Computed values

## La2YLuPSbBi2 (Pm)
PET-OMAD-S (machine-learned potential) results
bulk modulus: 54 GPa

## RbTlIn2Cl4 (P2/m)
DFT-PBEsol results
bulk modulus: 22 GPa

## W3VC4 (Cmm2)
PET-MAD-S 1.6 (machine-learned potential) results
bulk modulus: 313 GPa

## Mo2PtRh (I4/mmm)
DFT-PBEsol results
bulk modulus: 302 GPa

## CuZnGe (F-43m)
DFT-PBEsol results
bulk modulus: 99 GPa

## Ti2Mo2C3 (C2/m)
MACE-MPA-0 (machine-learned potential) results
bulk modulus: 214 GPa

## Ga2AlAs2P (Cm)
DFT-PBEsol results
bulk modulus: 75 GPa

## ZnPt2In (Cmcm)
SevenNet-0 (machine-learned potential) results
bulk modulus: 145 GPa

## Zr3Ti3CoSe2 (P-62m)
SevenNet-0 (machine-learned potential) results
bulk modulus: 104 GPa

## VHfTaC3 (Imm2)
DFT-PBEsol results
bulk modulus: 296 GPa

## BaLaCoO4 (I4mm)
DFT-PBEsol results
bulk modulus: 119 GPa

## MoZnAl2 (I-4m2)
HISS results
bulk modulus: 157 GPa

## Hf3ZrO (Pm-3m)
DFT-PBEsol results
bulk modulus: 146 GPa

## Al2IClBr4 (P1)
rVV10 results
remark: doubtful: it relaxed to a cell whose proportions differ from the given one's by over 8%
bulk modulus: 20 GPa

## AgCuCo2O4 (P-6m2)
DFT-PBEsol results
bulk modulus: 194 GPa

## Ca2AgIn (P4/mmm)
hybrid DFT (HSE06) results
bulk modulus: 35 GPa

## Cs2SbO3F (I4mm)
DFT-PBEsol results
bulk modulus: 37 GPa

## HgZn4SeTe4 (R3m)
DFT-PBEsol results
bulk modulus: 50 GPa

## KPbSeI (R3m)
DFT-PBEsol results
bulk modulus: 25 GPa

## Nb2Pt (I4/mcm)
hybrid DFT (HSE06) results
bulk modulus: 233 GPa

## YHfGe (P4/nmm)
DFT-PBEsol results
bulk modulus: 92 GPa

## Ba3BeN2O (P4/mmm)
SevenNet-0 (machine-learned potential) results
bulk modulus: 64 GPa

## TaV2Mn (Immm)
MACE-MPA-0 (machine-learned potential) results
bulk modulus: 204 GPa

## Sr2CaSb2 (Cmc21)
PET-OMat-S (machine-learned potential) results
bulk modulus: 27 GPa

## Nb2TaMo (Cmm2)
MACE-MPA-0 (machine-learned potential) results
bulk modulus: 209 GPa

## BaAuZnIn (R3m)
DFT-PBEsol results
bulk modulus: 49 GPa

## K3RbBeSb2 (R3m)
SevenNet-l3i5+D3(BJ) (machine-learned potential) results
bulk modulus: 14 GPa

## Zr8AlIn (P4/m)
DFT-PBEsol results
bulk modulus: 100 GPa

## Au2In2B (Immm)
DFT-PBEsol results
bulk modulus: 65 GPa

## SmSb2O4Br (P4/mmm)
DFT-PBEsol results
bulk modulus: 77 GPa

## Sc2S2Se (Immm)
DFT-PBEsol results
bulk modulus: 58 GPa

## Al5Sn (Cmmm)
PET-OMAD-S (machine-learned potential) results
bulk modulus: 68 GPa